| Compound | Case | Method | Remark | Initial-state O 1s binding-energy shift (relative to its element's mean in the defect-free film) [eV] | Initial-state O 1s binding-energy shift (relative to the same atom without the defect) [eV] |
|---|---|---|---|---|---|
| melt-quenched amorphous InGaZnO$_{4}$ (quench rate 270 K/ps) | O atom (bonded to 2 Ga and 1 Zn; 1.97 Å from the defect) at interstitial H (charge -1; as a hydroxyl; nearest metals Zn at 2.4 Å, Ga at 2.4 Å, Ga at 2.5 Å, In at 2.7 Å and Zn at 2.7 Å) | r2SCAN meta-GGA | not checked against measurements; a learned potential made the glass; the structure isn't a minimum in HSE06; it may ionize in a larger cell; metals trap two of the electrons, and in HSE06 such forms are almost never as stable as charge +1; without the cell's charged background, about 0.2 eV higher per unit of positive charge; with the core hole its sign may differ | 0.25 | -0.16 |